Simulation summary

- p(2×2)-reconstructed Ge(100) slab (initially adsorbate-free, tilted dimers) with Cl added at a surface density of 12.5 nm⁻², recoil ejection of GeCl2 from the surface, single 3.313 eV recoil event, entire GeCl2 fragment knocked perpendicularly away from the surface, initially held by 2 Ge–Ge bonds with its Ge atom 1.46 Å lower than the highest atom, lateral cell area 1.28 nm², 0 K: r²SCAN molecular dynamics rise of the GeCl2 (at 24.79 fs) 0.500 Å, rise of the GeCl2 (at 56.02 fs) 1.04 Å, rise of the GeCl2 (at 96.21 fs) 1.54 Å, rise of the GeCl2 (at 149.79 fs) 2.02 Å, rise of the GeCl2 (at 216.77 fs) 2.52 Å, rise of the GeCl2 (at 297.15 fs) 3.02 Å